[PBEsol] scheelite-type MoEuO₄(001) slab, 8.6 Å film: mean distance to the nearest neighbour = 1.893 Å, distance between the film's outermost nuclei = 7.580 Å, shortest distance between two atoms = 1.758 Å
[r2SCAN] Sn₂Nb(101) slab (I4/mcm), 8.6 Å film: mean distance to the nearest neighbour = 2.784 Å, distance between the film's outermost nuclei = 7.164 Å, shortest distance between two atoms = 2.686 Å
[PBEsol] Cr5Mn (C2/m), (110) surface, 10.6 Å film: mean distance to the nearest neighbour = 2.304 Å, distance between the film's outermost nuclei = 9.439 Å, shortest distance between two atoms = 2.180 Å
[r2SCAN] Sc₃SiTe₂(010) slab (C2/m), 18.0 Å film: mean distance to the nearest neighbour = 2.755 Å, distance between the film's outermost nuclei = 16.49 Å, shortest distance between two atoms = 2.665 Å
[r2SCAN] TiNb2Ru3 (P-3m1), (10-10) surface, 15.2 Å film: mean distance to the nearest neighbour = 2.576 Å, shortest distance between two atoms = 2.484 Å
[r2SCAN+D3(BJ)] SnNi₂Te₂ (P6₃/mmc), freestanding sheet, 3 layers: mean distance to the nearest neighbour = 2.545 Å, height between the outermost atoms = 21.14 Å, mean spacing of the layers = 7.981 Å
[r2SCAN] Nb2Mo3 (R-3m), (11-20) surface, 9.0 Å film: mean distance to the nearest neighbour = 2.672 Å, distance between the film's outermost nuclei = 6.735 Å, shortest distance between two atoms = 2.623 Å
[HSE06] InBN2 (I-42d), (110) surface, 9.5 Å film: mean distance to the nearest neighbour = 1.695 Å, distance between the film's outermost nuclei = 8.507 Å, shortest distance between two atoms = 1.456 Å
[HSE06] Ga5P4As (I-4m2), (100) surface, 5.8 Å film: mean distance to the nearest neighbour = 2.355 Å, distance between the film's outermost nuclei = 4.479 Å, shortest distance between two atoms = 2.328 Å
[r2SCAN] In₂Ag₂Au₇(110) slab (C2/m), 18.6 Å film: mean distance to the nearest neighbour = 2.774 Å, distance between the film's outermost nuclei = 17.28 Å, shortest distance between two atoms = 2.703 Å
[r2SCAN] In₅P₃As₂(100) slab (C2), 4.7 Å film: mean distance to the nearest neighbour = 2.495 Å, distance between the film's outermost nuclei = 3.780 Å, shortest distance between two atoms = 2.302 Å
[r2SCAN] Ga₂NiCa(110) slab (Cmcm), 3.7 Å film: mean distance to the nearest neighbour = 2.406 Å, distance between the film's outermost nuclei = 2.574 Å, shortest distance between two atoms = 2.275 Å